DFT results

| formula | case | method | remark | shortest Ru–Ru bond [Å] | maximum Ru–Ru bond length [Å] | distance from Ru to the bonded Ru atom of the adsorbate [Å] |
|---|---|---|---|---|---|---|
| bare Ru(0001) | surface Ru atom (bonded to 9 Ru, and to Ru of the adsorbate; level with the adsorbate-free surface's top heavy atom) beside the adsorbed product of the step RuO4 → RuO3* + O*, coverage 0.99 per nm² | r2SCAN+rVV10 | the product may have lower forms | 2.59 | 2.77 | 2.64 |